DFT results

Formula & System & Method & Remark & Shift of the onset of the O K-edge absorption (relative to the same atom without the defect) [eV] & Shift of the centroid of the O K-edge absorption (relative to the same atom without the defect) [eV] \\
\hline
InGaZnO$_4$ in the amorphous state & O atom (of a hydroxyl; neighbours In at 2.21 Å (which has 6 O), In at 2.22 Å (6 O), Ga at 2.23 Å (5 O); H at 0.965 Å; 0.96 Å from the defect) at interstitial H (charge +1; as a hydroxyl; nearest metals Ga at 2.6 Å, In at 2.7 Å, In at 2.7 Å, Ga at 3.0 Å and Zn at 3.4 Å) & r²SCAN with a full core hole & such values missed their lab check; a learned potential made the glass; includes a lasting rearrangement of the glass & 1.88 & 0.86 \\
amorphous Ga2O3 & O atom (neighbours Ga at 1.79 Å (which has 4 O), Ga at 1.88 Å (5 O), Ga at 1.99 Å (5 O); 1.44 Å from the defect) at an O vacancy (charge +2; the missing O was bonded to 3 Ga; nearest metals Ga at 1.6 Å, Ga at 2.1 Å, Ga at 2.2 Å, Ga at 3.1 Å and Ga at 3.3 Å) & LAK with a full core hole on r²SCAN geometries & such values missed their lab check; a learned potential made the glass; includes a lasting rearrangement of the glass & 0.75 & -0.31 \\
amorphous In-Ga oxide (In:Ga = 1:2) & O atom (neighbours Ga at 1.88 Å (which has 4 O), Ga at 1.90 Å (4 O), Ga at 1.91 Å (4 O); 2.08 Å from the defect) at an O vacancy (charge +2; the missing O was bonded to 3 Ga; nearest metals Ga at 2.0 Å, Ga at 2.1 Å, Ga at 2.2 Å, In at 3.2 Å and Ga at 3.7 Å) & r²SCAN with a full core hole & such values missed their lab check; a learned potential made the glass; includes a lasting rearrangement of the glass & 0.49 & 0.03 \\
amorphous In-Zn mixed oxide with a molar In-to-Zn ratio of 5:1 & O atom (of a hydroxyl; neighbours Zn at 2.17 Å (which has 5 O), In at 2.19 Å (5 O), In at 2.34 Å (6 O); H at 0.969 Å; 0.97 Å from the defect) at interstitial H (charge +1; as a hydroxyl; nearest metals Zn at 2.5 Å, In at 2.6 Å, In at 2.6 Å, In at 3.0 Å and Zn at 3.2 Å) & r²SCAN with a full core hole & such values missed their lab check; a learned potential made the glass & 1.69 & 0.71 \\
amorphous oxide with a metal composition of In:Ga:Zn = 1:4:1 & O atom (neighbours Ga at 1.90 Å (which has 4 O), Zn at 1.99 Å (5 O), Ga at 2.00 Å (3 O); 2.53 Å from the defect) at an O vacancy (charge 0; the missing O was bonded to 3 Ga; nearest metals Ga at 2.2 Å, Ga at 2.3 Å, Ga at 2.3 Å, Zn at 2.8 Å and Ga at 3.1 Å) & r²SCAN with half a core hole & such values missed their lab check; a learned potential made the glass; includes a lasting rearrangement of the glass & -1.37 & -0.65 \\
amorphous oxide with a metal composition of In:Ga:Zn = 1:3:6 & O atom (neighbours Ga at 1.86 Å (which has 5 O), Zn at 1.87 Å (4 O), Zn at 1.91 Å (4 O); 2.98 Å from the defect) at an O vacancy (charge +2; the missing O was bonded to 1 Ga and 3 Zn; nearest metals Zn at 1.7 Å, Ga at 2.3 Å, Ga at 2.6 Å, Zn at 2.8 Å and Zn at 2.8 Å) & LAK with a full core hole on r²SCAN geometries & such values missed their lab check; a learned potential made the glass; includes a lasting rearrangement of the glass & -0.53 & 0.26 \\
amorphous oxide with a metal composition of In:Ga:Zn = 1:2:1 & O atom (of a hydroxyl; neighbours Ga at 1.89 Å (which has 5 O), Ga at 2.05 Å (5 O); H at 1.001 Å; 1.0 Å from the defect) at interstitial H (charge +1; as a hydroxyl; nearest metals Ga at 2.4 Å, Ga at 2.4 Å, Zn at 2.6 Å, Zn at 2.7 Å and In at 2.8 Å) & r²SCAN with half a core hole & such values missed their lab check; a learned potential made the glass & 1.89 & 1.51 \\
amorphous oxide with a metal composition of In:Ga:Zn = 2:2:1 & O atom (of a hydroxyl; neighbours In at 2.16 Å (which has 5 O), In at 2.24 Å (6 O), In at 2.30 Å (6 O); H at 1.020 Å; 1.02 Å from the defect) at interstitial H (charge +1; as a hydroxyl; nearest metals In at 2.3 Å, In at 2.6 Å, In at 2.7 Å, In at 2.7 Å and Ga at 3.0 Å) & r²SCAN with a full core hole & such values missed their lab check; a learned potential made the glass; includes a lasting rearrangement of the glass & 2.12 & 1.34 \\
amorphous Ga-Zn mixed oxide with a molar Ga-to-Zn ratio of 1:5 & O atom (of a hydroxyl; neighbours Zn at 1.94 Å (which has 4 O), Zn at 2.08 Å (4 O), Zn at 2.12 Å (4 O); H at 0.967 Å; 0.97 Å from the defect) at interstitial H (charge +1; as a hydroxyl; nearest metals Zn at 2.4 Å, Zn at 2.6 Å, Zn at 2.6 Å, Zn at 2.6 Å and Zn at 2.7 Å) & r²SCAN with a full core hole & such values missed their lab check; a learned potential made the glass & 1.70 & 0.87 \\
amorphous Ga-Zn mixed oxide with a molar Ga-to-Zn ratio of 5:1 & O atom (neighbours Ga at 1.84 Å (which has 4 O), Ga at 1.95 Å (4 O), Ga at 2.09 Å (4 O); 1.99 Å from the defect) at an O vacancy (charge +2; the missing O was bonded to 3 Ga; nearest metals Ga at 1.7 Å, Ga at 2.4 Å, Ga at 2.7 Å, Ga at 2.9 Å and Ga at 3.2 Å) & r²SCAN with a full core hole & such values missed their lab check; a learned potential made the glass & -0.12 & -0.55 \\
amorphous In2O3 & O atom (of a hydroxyl; neighbours In at 2.23 Å (which has 5 O), In at 2.31 Å (5 O), In at 2.38 Å (5 O); H at 0.980 Å; 0.98 Å from the defect) at interstitial H (charge +1; as a hydroxyl; nearest metals In at 2.6 Å, In at 2.7 Å, In at 2.8 Å, In at 2.9 Å and In at 2.9 Å) & LAK with a full core hole on r²SCAN geometries & such values missed their lab check; a learned potential made the glass & 2.34 & 0.98 \\
amorphous In-Zn mixed oxide with a molar In-to-Zn ratio of 1:5 & O atom (neighbours Zn at 1.89 Å (which has 4 O), Zn at 1.95 Å (4 O), Zn at 1.98 Å (4 O), Zn at 2.05 Å (4 O); 3.9 Å from the defect) at an O vacancy (charge +2; the missing O was bonded to 2 In and 2 Zn; nearest metals In at 2.2 Å, Zn at 2.2 Å, In at 2.4 Å, Zn at 2.5 Å and Zn at 3.2 Å) & LAK with a full core hole on r²SCAN geometries & such values missed their lab check; a learned potential made the glass; the structure isn't a minimum in HSE06 & 0.38 & -0.01 \\
amorphous Ga-Zn mixed oxide with a molar Ga-to-Zn ratio of 1:2 & O atom (neighbours Ga at 1.84 Å (which has 4 O), Zn at 1.91 Å (3 O), Zn at 1.92 Å (4 O); 3.41 Å from the defect) at an O vacancy (charge +2; the missing O was bonded to 1 Ga and 3 Zn; nearest metals Zn at 2.3 Å, Zn at 2.8 Å, Zn at 3.3 Å, Zn at 3.3 Å and Zn at 3.6 Å) & r²SCAN with half a core hole & such values missed their lab check; a learned potential made the glass; includes a lasting rearrangement of the glass & 0.39 & 0.06 \\
amorphous In-Ga-Zn oxide (In:Ga:Zn = 1:3:2) & O atom (neighbours Ga at 1.86 Å (which has 4 O), Ga at 1.92 Å (4 O), Ga at 1.95 Å (3 O); 2.98 Å from the defect) at an O vacancy (charge 0; the missing O was bonded to 2 Ga and 1 Zn; nearest metals Ga at 1.6 Å, Ga at 1.7 Å, Zn at 1.8 Å, Ga at 3.7 Å and Zn at 3.9 Å) & r²SCAN with a full core hole & such values missed their lab check; a learned potential made the glass & -0.60 & 0.03 \\
amorphous In-Ga mixed oxide with a molar In-to-Ga ratio of 1:1 & O atom (of a hydroxyl; neighbours Ga at 1.95 Å (which has 5 O), In at 2.16 Å (5 O); H at 0.975 Å; 0.98 Å from the defect) at interstitial H (charge +1; as a hydroxyl; nearest metals Ga at 2.4 Å, Ga at 2.4 Å, In at 2.8 Å, In at 2.9 Å and Ga at 3.0 Å) & LAK with a full core hole on r²SCAN geometries & such values missed their lab check; a learned potential made the glass; includes a lasting rearrangement of the glass & 1.55 & 0.94 \\
amorphous oxide with a metal composition of In:Ga:Zn = 5:1:6 & O atom (of a hydroxyl; neighbours Zn at 2.04 Å (which has 4 O), Zn at 2.22 Å (5 O), In at 2.52 Å (6 O); H at 0.970 Å; 0.97 Å from the defect) at interstitial H (charge +1; as a hydroxyl; nearest metals Zn at 2.4 Å, Ga at 2.6 Å, Zn at 2.6 Å, Zn at 2.7 Å and In at 2.8 Å) & LAK with a full core hole on r²SCAN geometries & such values missed their lab check; a learned potential made the glass & 1.79 & 0.69 \\